Simulation summary

Cu$_{2}$MgSiSe$_{2}$S$_{2}$ [C2]
functional: r²SCAN
second-order elastic constant C$_{11}$: 109 GPa
second-order elastic constant C$_{12}$: 61.7 GPa
second-order elastic constant C$_{13}$: 46.1 GPa
second-order elastic constant C$_{22}$: 101 GPa
second-order elastic constant C$_{23}$: 63.7 GPa
second-order elastic constant C$_{33}$: 112 GPa

BeGeAsP [Cc]
functional: r²SCAN
second-order elastic constant C$_{46}$: -0.7 GPa

orthorhombic Ga$_{2}$Se$_{3}$
functional: r2SCAN+rVV10 and r2SCAN
second-order elastic constant C$_{44}$: 30.1 GPa
second-order elastic constant C$_{55}$: 29.5 GPa
second-order elastic constant C$_{66}$: 11.1 GPa

CaH4C4O6 [C2221]
functional: r²SCAN
second-order elastic constant C$_{44}$: 27.6 GPa
second-order elastic constant C$_{55}$: 11.6 GPa
second-order elastic constant C$_{66}$: 15.3 GPa

CsSiB$_{3}$O$_{7}$ [Pna2$_{1}$]
functional: r²SCAN
second-order elastic constant C$_{44}$: 34.5 GPa
second-order elastic constant C$_{55}$: 8.5 GPa
second-order elastic constant C$_{66}$: 24.5 GPa

half-Heusler TaIrGe
functional: r²SCAN
second-order elastic constant C$_{11}$: 300 GPa
second-order elastic constant C$_{12}$: 175 GPa
second-order elastic constant C$_{44}$: 106 GPa

Ba2GeS5 [Cm]
functional: r2SCAN+rVV10 and r2SCAN
second-order elastic constant C$_{11}$: 56.0 GPa
second-order elastic constant C$_{12}$: 25.2 GPa
second-order elastic constant C$_{13}$: 25.5 GPa
second-order elastic constant C$_{22}$: 79.5 GPa
second-order elastic constant C$_{23}$: 13.7 GPa
second-order elastic constant C$_{33}$: 64.4 GPa

MgCdSn2P4 [I-4]
functional: r2SCAN+rVV10 and r2SCAN
second-order elastic constant C$_{16}$: -0.5 GPa

Cu$_{2}$CdGeSe$_{2}$S$_{2}$ [C2]
functional: r²SCAN
second-order elastic constant C$_{46}$: -0.9 GPa

Y$_{5}$AgSe$_{8}$ [F$\bar{4}$3m]
functional: r2SCAN+rVV10 and r2SCAN
second-order elastic constant C$_{11}$: 68.7 GPa
second-order elastic constant C$_{12}$: 52.3 GPa
second-order elastic constant C$_{44}$: 19.6 GPa

ordered Hf$_{0.5}$Zr$_{0.5}$O$_{2}$ [I4$_{1}$md]
functional: r²SCAN
second-order elastic constant C$_{11}$: 443 GPa
second-order elastic constant C$_{12}$: 22.6 GPa
second-order elastic constant C$_{13}$: 153 GPa
second-order elastic constant C$_{33}$: 477 GPa
second-order elastic constant C$_{44}$: 104 GPa
second-order elastic constant C$_{66}$: 40.1 GPa

IrSF [P3m1]
functional: r2SCAN+rVV10 and r2SCAN
second-order elastic constant C$_{11}$: 229 GPa
second-order elastic constant C$_{12}$: 67.9 GPa
second-order elastic constant C$_{13}$: 33.4 GPa
second-order elastic constant C$_{33}$: 44.7 GPa
second-order elastic constant C$_{44}$: 23.2 GPa
second-order elastic constant C$_{14}$: -15.0 GPa